DFT results

Task: estimate the DFT (r2SCAN) result for a Ga atom (bonded to 4 O; 2.62 Å from the defect) at interstitial H (charge +1; as a hydroxyl; nearest metals Ga at 2.5 Å, Ga at 2.6 Å, In at 2.7 Å, Ga at 3.2 Å and Ga at 3.4 Å) in a-In-Ga-O (cation ratio In:Ga = 1:5) (remark: such values missed their lab check; a learned potential made the glass; includes a lasting rearrangement of the glass).
Answer: ⁷¹Ga NMR quadrupolar coupling parameter C_Q 17.3 MHz and asymmetry parameter of the nuclear quadrupole interaction 0.34

Task: estimate the LAK on r2SCAN geometries result for a Ga atom (bonded to 4 O; to 5 O without the defect; 2.37 Å from the defect) at an O vacancy with one H 3.9 Å away (charge +1; as H on metal; the missing O was bonded to 3 Ga; the metals nearest to the vacant site are Ga at 1.8 Å, Ga at 2.1 Å, Ga at 2.4 Å, Ga at 2.9 Å and Ga at 3.2 Å) in a-Ga-Zn-O (cation ratio Ga:Zn = 5:1) (remark: such values missed their lab check; a learned potential made the glass).
Answer: ⁷¹Ga NMR quadrupolar coupling parameter C_Q 11.6 MHz

Task: estimate the HSE06 on r2SCAN geometries result for a Ga atom (with a share of the trapped electrons; neighbours O at 1.90, 1.93 and 1.97 Å; nearest metal Ga at 2.50 Å; 1.87 Å from the defect) at an O vacancy holding one H (charge -1; as H on metal; the missing O was bonded to 3 Ga; nearest metals Ga at 1.7 Å, Ga at 1.9 Å, Ga at 2.1 Å, Ga at 3.1 Å and Ga at 3.3 Å) in non-crystalline Ga₂O₃ (remark: such values missed their lab check; a learned potential made the glass; metals trap two of the electrons; includes a lasting rearrangement of the glass).
Answer: ⁷¹Ga NMR quadrupolar coupling parameter C_Q -28.0 MHz and asymmetry parameter of the nuclear quadrupole interaction 0.42